Calculations on a C atom (in CH3O; bonded to 3 H and O) of reacted MeOH (split into CH3O (on Ta) and H (on Ta)) on bare θ-TaN(0001), ending in Ta (coverage 1.12 per nm²) with PBEsol ΔSCF on r²SCAN+rVV10 geometries (remark: its lab check passed, but had no case like this; the surface is metastable, as it has a lower form; other products may be lower) yield a C 1s binding energy (referenced to the Fermi level, calibrated to one measured line) of 286.37 eV. With r²SCAN ΔSCF on r²SCAN+rVV10 geometries, we obtain for a C atom (in CH3; bonded to 3 H, and to Ga of the surface) of reacted GaMe3 (split into C2H6Ga (on As) and CH3 (on Ga)) on bare In0.5Ga0.5As(110) (coverage 0.69 per nm²) (remark: its lab check passed, but had no case like this; the alloy is an ordered stand-in; other products may be lower) a C 1s core ionization energy (relative to the vacuum level of the surface with no adsorbate, calibrated using one experimental peak) of 287.94 eV. Calculations on a C atom (bonded to H and 2 C; one of 2 alike) of intact adsorbed (1,3-cyclohexadiene)(methylcyclopentadienyl)iridium on Ir(111), with a quarter layer of O in fcc hollows (2×2) (coverage 0.98 per nm²) with RPBE ΔSCF on r²SCAN+rVV10 geometries (remark: its lab check passed, but had no case like this; partly dissociated, with a bond stretched by over 18%; a bond of the surface opens) yield a C 1s binding energy (referenced to the Fermi level, calibrated to one measured line) of 283.20 eV. With r²SCAN ΔSCF on r²SCAN+rVV10 geometries, we obtain for a C atom (in C8H24N4Ta; bonded to 3 H and N; one of 8 alike) of the adsorbed product of the step Ge-H* + Ta(NMe2)5 → Ge-Ta(NMe2)4* + HNMe2 on H–Ge(100)(2×1) with one Ge–H bond per dimer atom (coverage 0.78 per nm²) (remark: its lab check passed, but had no case like this; the product may have lower forms) a C 1s core ionization energy (relative to the vacuum level of the surface with no adsorbate, calibrated using one experimental peak) of 290.91 eV. With r²SCAN ΔSCF on r²SCAN+rVV10 geometries, we obtain for a C atom (bonded to H, 2 C and Mo; C-C 1.45 to 1.46 Å, C-Mo 2.23 Å) of intact adsorbed Mo(C6H6)2 on clean Co(0001) (coverage 1.19 per nm²) (remark: its lab check passed, but had no case like this; partly dissociated, with a bond stretched by over 18%) a C 1s binding energy (referenced to the Fermi level, calibrated to one measured line) of 283.75 eV. With RPBE ΔSCF on r²SCAN+rVV10 geometries, we obtain for a C atom (in a molecule with no bond to the surface; bonded to 3 H and O; 3.7 Å above the adsorbate-free surface's top heavy atom; one of 3 alike) of intact adsorbed Hf(OMe)4 on 1 ML H(fcc)/Ru(0001) (coverage 0.99 per nm²) (remark: its lab check passed, but had no case like this; the hole is probably overscreened in this small cell) a C 1s binding energy (referenced to the Fermi level, calibrated to one measured line) of 285.97 eV. Calculations on a C atom (in C3H8AlO2; bonded to H, O and 2 C) of the adsorbed product of the step O-AlMe(OiPr)* + H2O → O-Al(OH)(OiPr)* + CH4 (earlier: AlMe2(OiPr) monomer binds at O-H and loses Me as CH4) on amorphous Ta2O5 with 4.7 OH per nm² (coverage 0.79 per nm²) with HSE06 ΔSCF on r²SCAN+rVV10 geometries (remark: its lab check passed, but had no case like this; one small patch, and a learned potential made the glass; the surface is metastable, as it has a lower form; the product may have lower forms) yield a C 1s core ionization energy (relative to the vacuum level of the surface with no adsorbate, calibrated using one experimental peak) of 290.82 eV. Calculations on a C atom (in C9H17N2O3Ti; bonded to H, 2 C and Ti) of the adsorbed product of the step O-Ti(C5H5)(NMe2)2* + O3 → O-Ti(NMe2)2(C5H5O3)* (earlier: TiCp(NMe2)3 binds at O-H and loses NMe2 as HNMe2) on silanol-terminated SiO2 (α-cristobalite, (101) face) with 4.9 single ≡Si–OH sites per nm² (coverage 0.61 per nm²) with PBEsol ΔSCF on r²SCAN+rVV10 geometries (remark: its lab check passed, but had no case like this; the product may have lower forms) yield a C 1s core ionization energy (relative to the vacuum level of the surface with no adsorbate, calibrated using one experimental peak) of 289.53 eV. Calculations on a C atom (bonded to 3 H and C; one of 8 alike) of intact adsorbed Ta(NtBu)(NEt2)3 on bare, unpassivated (001) surface of the C54 polymorph of TiSi2 (coverage 0.64 per nm²) with RPBE ΔSCF on r²SCAN+rVV10 geometries (remark: its lab check passed, but had no case like this; the thin slab distorts; the surface is metastable, as it has a lower form; partly dissociated, with a bond stretched by over 18%; at best metastable, as a reacted form is lower; a bond of the surface opens; the hole is probably overscreened in this small cell; a charge-transfer final state, so the main line may lie higher) yield a C 1s binding energy (referenced to the Fermi level, calibrated to one measured line) of 285.61 eV. With r²SCAN ΔSCF on r²SCAN+rVV10 geometries, we obtain for a C atom (bonded to 3 C) of intact adsorbed Pt(MeCp)Me3 on clean (110)-oriented GaAs surface (coverage 0.74 per nm²) (remark: its lab check passed, but had no case like this; partly dissociated, with a bond stretched by over 18%) a C 1s core ionization energy (relative to the vacuum level of the surface with no adsorbate, calibrated using one experimental peak) of 289.24 eV. With PBEsol ΔSCF on r²SCAN+rVV10 geometries, we obtain for a C atom (in C3H7O; bonded to H, O and 2 C) of the adsorbed product of the step Ti(OiPr)4 → Ti(OiPr)3* + OiPr* on clean anatase TiO2(101) (coverage 0.86 per nm²) (remark: its lab check passed, but had no case like this; the product may have lower forms) a C 1s core ionization energy (relative to the vacuum level of the surface with no adsorbate, calibrated using one experimental peak) of 291.68 eV. With PBEsol ΔSCF on r²SCAN+rVV10 geometries, we obtain for a C atom (in C2H3O2; bonded to 3 H and C) of the adsorbed product of the step OH* + AcOH → OAc* + H2O on hydroxylated rutile SnO2(110) with 4.7 terminal and 4.7 bridging OH per nm² (coverage 0.78 per nm²) (remark: its lab check passed, but had no case like this; the product may have lower forms) a C 1s core ionization energy (relative to the vacuum level of the surface with no adsorbate, calibrated using one experimental peak) of 290.15 eV. Calculations on a C atom (bonded to 3 H and N; one of 2 alike) of intact adsorbed HNMe2 on clean W(110) (coverage 0.88 per nm²) with RPBE ΔSCF on r²SCAN+rVV10 geometries (remark: its lab check passed, but had no case like this) yield a C 1s binding energy (referenced to the Fermi level, calibrated to one measured line) of 285.75 eV. Calculations on a C atom (in C4H12N2Si; bonded to 3 H and N; C-N 1.49 Å; one of 3 alike) of reacted SiH(NMe2)3 (split into C4H12N2Si (on Ga and O), H (on Ga) and C2H6N (on Ga)) on pristine β-Ga2O3(010) (coverage 0.73 per nm²) with PBEsol ΔSCF on r²SCAN+rVV10 geometries (remark: its lab check passed, but had no case like this; the surface is metastable, as it has a lower form; other products may be lower) yield a C 1s core ionization energy (relative to the vacuum level of the surface with no adsorbate, calibrated using one experimental peak) of 291.37 eV. With r²SCAN ΔSCF on r²SCAN+rVV10 geometries, we obtain for a C atom (in C5H2F6O2; bonded to H and 2 C) of reacted hexafluoroacetylacetone (enol) (inserted into a surface Ge-Si bond) on (100) surface of Si0.5Ge0.5 with each dimer capped by OH at silicon and H at germanium, the groups alternating sides along the row (coverage 0.82 per nm²) (remark: its lab check passed, but had no case like this; one random arrangement of the alloy; other products may be lower) a C 1s core ionization energy (relative to the vacuum level of the surface with no adsorbate, calibrated using one experimental peak) of 288.99 eV. Calculations on a C atom (in C12H33HfN4; bonded to 3 H and C; one of 4 alike) of reacted Hf(NEtMe)4 (turned into C12H33HfN4 (with H from the slab, on Hf and O)) on (-111)-oriented monoclinic HfO2 with a hydroxylated surface holding 2.3 terminal OH, 2.3 bridged OH and 2.3 H2O per square nanometre (coverage 0.76 per nm²) with HSE06 ΔSCF on r²SCAN+rVV10 geometries (remark: its lab check passed, but had no case like this; other products may be lower) yield a C 1s core ionization energy (relative to the vacuum level of the surface with no adsorbate, calibrated using one experimental peak) of 289.76 eV. Calculations on a C atom (in C3H8N; bonded to 3 H and C) of the adsorbed product of the step Zr(NEtMe)4 → Zr(NEtMe)3* + NEtMe* on clean (100)-oriented TiN surface (coverage 0.86 per nm²) with RPBE ΔSCF on r²SCAN+rVV10 geometries (remark: its lab check passed, but had no case like this; the product may have lower forms; the hole is probably overscreened in this small cell) yield a C 1s binding energy (referenced to the Fermi level, calibrated to one measured line) of 285.80 eV. With r²SCAN ΔSCF on r²SCAN+rVV10 geometries, we obtain for a C atom (bonded to 2 H, C and S) of intact adsorbed EtSH on hydroxylated (0001) surface of wurtzite ZnO with 5.6 bridging OH groups per nm² (coverage 0.92 per nm²) (remark: its lab check passed, but had no case like this; the slab has an unscreened polarization field; the slab's own field lowers the top's lines by roughly 0.2 eV against the substrate's; at best metastable, as a reacted form is lower; a bond of the surface opens) a C 1s core ionization energy (relative to the vacuum level of the surface with no adsorbate, calibrated using one experimental peak) of 289.42 eV. With r²SCAN ΔSCF on r²SCAN+rVV10 geometries, we obtain for a C atom (in C2H5O; bonded to 3 H and C) of reacted EtOH (split into C2H5O (on C) and H (on C)) on bare diamond(100), with symmetric dimers (2×1) (coverage 0.99 per nm²) (remark: other products may be lower) a C 1s core ionization energy (relative to the vacuum level of the surface with no adsorbate, calibrated using one experimental peak) of 290.38 eV, a C 1s BE shift from the substrate signal of -0.57 eV, an initial-state part of BE(C 1s) − BE(substrate C 1s) of -2.13 eV and a final-state relaxation term in BE(C 1s) − BE(substrate C 1s) of 1.56 eV. With HSE06 ΔSCF on r²SCAN+rVV10 geometries, we obtain for a C atom (bonded to H, O and C, and to N of the surface) of intact adsorbed butanal on non-crystalline Si2N2O with 1.7 NH2, 3.4 OH and 3.4 NH terminations per nm² (coverage 0.85 per nm²) (remark: its lab check passed, but had no case like this; one small patch, and a learned potential made the glass; the surface is metastable, as it has a lower form) a C 1s core ionization energy (relative to the vacuum level of the surface with no adsorbate, calibrated using one experimental peak) of 292.57 eV. With r²SCAN ΔSCF on r²SCAN+rVV10 geometries, we obtain for a C atom (in C3H9Si; bonded to 3 H and Si; one of 3 alike) of reacted SiHMe3 (split into C3H9Si (on O) and H (on La)) on unfunctionalized (0001) face of hexagonal La2O3 (coverage 0.83 per nm²) (remark: its lab check passed, but had no case like this; other products may be lower; a little less sure, as it converged slowly) a C 1s core ionization energy (relative to the vacuum level of the surface with no adsorbate, calibrated using one experimental peak) of 288.92 eV. Calculations on a C atom (in C4H12NSi; bonded to 3 H and N; one of 2 alike) of reacted SiMe3(NMe2) (split into C4H12NSi (on C and Si) and CH3 (on Si)) on bare (11-20) face of 4H-SiC (coverage 0.93 per nm²) with PBEsol ΔSCF on r²SCAN+rVV10 geometries (remark: its lab check passed, but had no case like this; other products may be lower) yield a C 1s core ionization energy (relative to the vacuum level of the surface with no adsorbate, calibrated using one experimental peak) of 291.11 eV and a C 1s BE shift from the substrate signal of 3.01 eV. With HSE06 ΔSCF on r²SCAN+rVV10 geometries, we obtain for a C atom (bonded to H and 2 C; one of 4 alike) of intact adsorbed HfCp2Cl2 on hydroxylated m-ZrO2(-111) at a bridging OH coverage of 4.5 nm⁻² (coverage 0.75 per nm²) (remark: its lab check passed, but had no case like this; partly dissociated, with a bond stretched by over 18%; at best metastable, as a reacted form is lower; a bond of the surface opens) a C 1s core ionization energy (relative to the vacuum level of the surface with no adsorbate, calibrated using one experimental peak) of 288.29 eV. Calculations on a C atom (in C6H18N3Sn; bonded to 3 H and N; one of 6 alike) of the adsorbed product of the step N-H* + Sn(NMe2)4 → N-Sn(NMe2)3* + HNMe2 on AlN(10-10), with one NH2 on each top Al and one H on each top N (coverage 1.08 per nm²) with HSE06 ΔSCF on r²SCAN+rVV10 geometries (remark: its lab check passed, but had no case like this; the product may have lower forms) yield a C 1s core ionization energy (relative to the vacuum level of the surface with no adsorbate, calibrated using one experimental peak) of 289.31 eV. With PBEsol ΔSCF on r²SCAN+rVV10 geometries, we obtain for a C atom (bonded to 2 F, and to 2 Mo of the surface) of intact adsorbed CF2 on p(2×1)-O/Mo(110) (0.5 ML, threefold hollow) (coverage 0.89 per nm²) (remark: its lab check passed, but had no case like this) a C 1s binding energy (referenced to the Fermi level, calibrated to one measured line) of 286.23 eV.